DFT results

[HSE06+D3] GeCl2Br2 (C2/c, no. 15), at p = 6 GPa: computed smallest direct gap = 4.465 eV